{"compound": "rutile TiO2", "space_group": "P42/mnm", "system": "Ru on Ti's site, charge +3, spin 1/2, about Cs symmetry, nucleus: Ru with 6 O at 1.74 to 2.13 Å, part of the defect and with the most spin", "method": "r2SCAN on HSE06 geometries", "remark": "not checked against measurements", "C_Q(¹⁰¹Ru) [MHz]": 260}
{"compound": "Ru(acac)2(CO)2 adsorbed on Ru(0001) precovered with 13.2 Al per nm²", "system": "1.59 nm² cell, acac: acetylacetonate", "method": "r2SCAN+rVV10//rev-vdW-DF2", "remark": "the same calculation in rev-vdW-DF2 missed its lab check on clean surfaces; the surface itself rearranges; the search may have missed a lower arrangement of the layer", "adsorption energy ΔE_ads (exothermic negative) [eV]": -4.18}
{"compound": "the reaction Ir(CH2CHCH2)3* → Ir(CH2CHCH2)2(CH2CCH2)* + H* on Ir(111) precovered with 5.0 O per nm²", "system": "1.61 nm² cell", "method": "rev-vdW-DF2", "remark": "this method missed its lab check on clean surfaces' barriers", "transition-state energy relative to the adsorbed reactant [eV]": 0.46, "E_TS(covered) − E_TS(clean), both relative to the gas phase [eV]": 0.06}
{"compound": "reconstructed clean β-Si3N4(0001) surface after adsorption of 9.3 HF molecules per nm²", "system": "1.50 nm² cell", "method": "r2SCAN+rVV10", "remark": "a rebuilt layer, which a real surface needn't reach", "⟨q_Bader⟩ before modification, lifted surface N bonded to 3 added H [e]": -2.36, "post-modification mean Bader charge, lifted surface N bonded to 3 added H [e]": -1.18, "avg. N–Si backbond length, pre-modification (only bonds left intact, raised surface N with 3 added H attached) [Å]": 1.698, "N–Si bond length following modification, averaged over the intact back bonds of raised surface N bonded to 3 added H [Å]": 2.046}